Calculated properties

gaseous Al(OH2)⁻, singlet, rearranged, anion of: aquaaluminium
functional: ωB97X-D3(BJ)
q_Hirshfeld(Al): -0.33 e

reaction Ru(CH3C(O)CC(CH3)O)* → Ru* + CH3C(O)CC(CH3)O* on Ru/Si-terminated CsCl-type RuSi(110)
functional: rev-vdW-DF2
remark: this method missed its lab check; the saddle has no imaginary mode on a rigid slab
activation barrier relative to the adsorbed reactant: 0.65 eV

elementary step CH₂CHCCH* + * → CH₂CHCC* + H* on Al₃Ta(110) with Al termination
functional: harmonic transition-state theory on RPBE//rev-vdW-DF2
log10(k_f/s⁻¹) at 200 °C: 0.8
log10(k_f/s⁻¹) at 300 °C: 3.0
log10(k_f/s⁻¹) at 400 °C: 4.6
300 °C reverse rate constant per site at unit coverages, log10(k/s⁻¹): 5.0
reactive sticking coefficient at 300 °C (log10): -6.3

the gas-phase dissociative ionization e⁻ + WF5(OEt) → WF5 + OEt⁺ (rearranged) + 2 e⁻
functional: r²SCAN-D4//ωB97X-D3(BJ)
remark: not checked against measurements
thermochemical threshold at 0 K: 10.52 eV

gaseous SbBr⁺, doublet, cation of: antimony monobromide
functional: ωB97X-D3(BJ)
zero-point vibrational energy (ZPVE): 0.021 eV
harmonic vibrational frequency: 335 1/cm

isolated system of one neutral zirconium atom and one neutral cesium atom, lowest electronic state found, relative to the separate atoms
functional: scalar-relativistic ωB97M-V
remark: not checked against measurements
interatomic potential at 2.4 Å: 1.060 eV
interatomic potential at 2.6 Å: 0.240 eV
interatomic potential at 2.8 Å: -0.173 eV
interatomic potential at 3 Å: -0.419 eV

In in place of one Cu atom 1.2 Å below the Cu(110) surface
functional: BEEF-vdW on rescaled rev-vdW-DF2 geometries
remark: the same calculation in rev-vdW-DF2 missed its lab check on pure metals
formation energy of substitutional In at the Cu site relative to InH₃(g) − 3/2 H₂(g) and Cu(s): -2.04 eV
segregation energy E_seg with respect to the same type of site at a depth of 3.7 Å (negative if this site is favoured): -0.40 eV

the reaction AlCl4* → AlCl3* + Cl* on Al-terminated RuAl(100)
functional: RPBE//rev-vdW-DF2
activation barrier relative to the adsorbed reactant: 0.16 eV

fcc Cu(111) / ~10 Å melt-quenched Ti₃SiN₄ / fcc Cu(111) junction, the lowest in energy of 3 small samples, listed from the bottom up, close-packed rows parallel, the two leads aligned
functional: RPBE
remark: the same calculation in r2SCAN missed its lab check; a learned potential made the glass
unrelaxed work of separation at the weakest rigid cut: 1.33 J m-2
relaxed W_sep, weakest rigid-cut plane: 0.75 J m-2
rigid-cut work of separation, lower Cu/Ti₃SiN₄: 2.02 J m-2
rigid W_sep at the Ti₃SiN₄/upper Cu interface: 1.33 J m-2

amorphous TiO₂ surface with an OH density of 4.1 nm⁻², tetrakis(dimethylamido)hafnium adsorbed on a full inhibitor layer of aniline (bound by aniline + OH* → C6H6N* + H2O; 2.7 per nm²), less one molecule per cell,, 1.46 nm² cell
functional: transition-state theory on r²SCAN+rVV10
remark: not checked against measurements; one patch of a glass that a learned potential made; with estimated vibrations
Arrhenius E_des for intact molecular desorption at 250 °C: 2.20 eV
base-10 logarithm of the Arrhenius A factor for non-dissociative desorption in s⁻¹ at 250 °C: 23.0
log10 of the rate constant for non-dissociative desorption in s⁻¹ at 150 °C: -3.3
log10 of the rate constant for non-dissociative desorption in s⁻¹ at 250 °C: 1.8
log10 of the rate constant for non-dissociative desorption in s⁻¹ at 350 °C: 5.2

(0001) surface of β-Si₃N₄ bearing 6.0 chlorine atoms and 6.0 NH groups per square nanometer, (dimethylamino)trimethylsilane adsorbed, 1.50 nm² cell, gas at 10 Pa
functional: transition-state theory on rev-vdW-DF2//r²SCAN+rVV10
remark: not checked against measurements
log10 of the equilibrium site occupancy (fraction of sites) by the intact molecule at 250 °C, neglecting reactions: -9.3

an O vacancy with added 2 H near the interface of amorphous Al2O3 on amorphous InGaZnO4, 1.5 Å into the amorphous InGaZnO4 from interface 1
functional: TASK
remark: one site in one model; a metastable level in HSE06; the glass itself may hold the carrier; the passivant doesn't stay bonded at the defect; the same calculation in HSE06 missed its lab check
ε(+3/+2) − E_VBM, a-InGaZnO₄: 0.01 eV

clean (100) surface of TiN, Cl atom (bonded to Si, and to Ti of the surface; one of 4 alike) of intact adsorbed SiCl4, coverage 0.86 per nm²
functional: RPBE ΔSCF on r²SCAN+rVV10 geometries
remark: its lab check passed, but had no case like this; at best metastable, as a reacted form is lower
Cl 2p3/2 core-level binding energy relative to E_F (calibrated against one experimental peak): 199.54 eV

amorphous In-Ga-Zn oxide (In:Ga:Zn = 5:1:3), Ga atom (bonded to 4 O; 2.54 Å from the defect) at interstitial H (charge +1; as a hydroxyl; nearest metals Zn at 2.2 Å, Ga at 2.5 Å, In at 2.7 Å, In at 2.7 Å and In at 2.7 Å)
functional: HSE06 on r²SCAN geometries
remark: such values missed their lab check; a learned potential made the glass; the structure isn't a minimum in HSE06
gallium-71 quadrupolar coupling C_Q: 23.4 MHz

isolated Au atom on free-standing monolayer 1H-MoS₂ containing a tilt grain boundary of misorientation angle 21.8° made of 5- and 7-membered rings with Mo-Mo homoelemental bonds
functional: rev-vdW-DF2 on r²SCAN+rVV10 geometries
remark: not checked against measurements
through-sheet diffusion barrier from where the atom lands: 2.13 eV

non-crystalline In-Ga oxide of metal composition In:Ga = 3:1, O atom (bonded to 1 In and 2 Ga; to 2 In and 1 Ga without the defect; 2.91 Å from the defect) at an O vacancy holding one H (charge -1; as H on metal; the missing O was bonded to 3 In and 1 Ga; nearest metals In at 2.1 Å, Ga at 2.2 Å, In at 2.5 Å, In at 2.7 Å and In at 3.7 Å)
functional: HSE06 on r²SCAN geometries
remark: such values missed their lab check; a learned potential made the glass; it may ionize in a larger cell; metals trap two of the electrons, and in HSE06 such forms are almost never as stable as charge +1
¹⁷O quadrupolar coupling constant C_Q: 4.31 MHz

P42/nmc tetragonal Hf₀.₅Zr₀.₅O₂, Al on 12.5% of cation sites, compensating O vacancies on 3.12% of O sites, clamped to the polar phase's (111) plane at 0% biaxial strain, in its own lowest orientation, one quasi-random Hf14Zr14Al4O62 cell
functional: HSE06 on r²SCAN+rVV10 geometries
remark: not checked against measurements; the tetragonal cell is distorted, and is tetragonal only on average
calculated energy band gap (counting any defect levels): 5.46 eV

6-atom Ru cluster on hydroxylated α-Al₂O₃(0001), with 15.3 bridging OH per nm², lowest form found, unreacted with the surface
functional: rev-vdW-DF2
remark: the same calculation in r2SCAN+rVV10 missed its lab check; rests on an intact structure that is metastable against reacting with the surface
cluster binding energy per atom vs. separated adatoms on the surface (positive = bound): 3.47 eV
adatom detachment energy (one atom, final state an isolated adatom): 5.03 eV

gas-phase DEA channel HfH₃(SH) + e⁻ → HfH₃ + SH⁻
functional: B2GP-PLYP-D3(BJ)//ωB97X-D3(BJ)
remark: not checked against measurements
thermochemical threshold at 0 K: 2.20 eV

isolated system of one neutral helium atom and one neutral osmium atom, lowest electronic state found, relative to the separate atoms
functional: scalar-relativistic ωB97M-V
remark: not checked against measurements; lacks spin-orbit coupling, which matters here
interatomic potential at 1.2 Å: 6.410 eV
interatomic potential at 1.3 Å: 3.955 eV
interatomic potential at 1.4 Å: 2.594 eV
interatomic potential at 1.5 Å: 1.883 eV
interatomic potential at 1.6 Å: 1.544 eV
interatomic potential at 1.8 Å: 1.116 eV

the gas-phase dissociative electron attachment e⁻ + Mo(EtCp)(CO)2(NO) → Mo(CO)2(NO) + EtCp⁻
functional: r²SCAN-D4//ωB97X-D3(BJ)
remark: not checked against measurements; the double hybrid and the other functionals disagree
thermochemical threshold at 0 K: 3.22 eV

one CH₄ molecule + free-standing holey graphene (six-atom ring vacancy, 6 rim atoms each decorated with a single H)
functional: rev-vdW-DF2 on r²SCAN+rVV10 geometries
remark: r2SCAN+rVV10 missed its lab check on the few such cases measured
energy of the physisorbed state relative to the separated adsorbate and surface: -0.155 eV

O at an interstitial site in amorphous In-Ga oxide (In:Ga = 2:1 at. ratio), charge -1, with O bonded to Ga at 1.86 Å, In at 2.23 Å, In at 2.23 Å
functional: r²SCAN
remark: a learned potential made the glass
AIM charge q(O) of that atom: -1.12 e

entrance-channel complex of the gas-phase HfCl₄ + Si(OSiH₃)₃ → HfCl₃ + SiCl(OSiH₃)₃ reaction, doublet; second reactant: a molecular model of an E′ centre, which is a threefold Si with an unpaired electron; surface modeled: silica
functional: ωB97X-D3(BJ)
hafnium–chlorine distance for the bond that the reaction cleaves: 2.37 angstrom
Mayer bond order (MBO) of the Hf–Cl bond cleaved during the reaction: 0.99
Si–Cl distance (bond formed in the reaction): 3.22 angstrom
Si-Cl MBO (bond formed on reaction): 0.08